Simulation summary

OFR2 predicts that Ta$_{3}$Cr$_{5}$ (Cmmm) (-1.5% uniaxial strain along [010]) has a volume of 13.6 Å³/atom.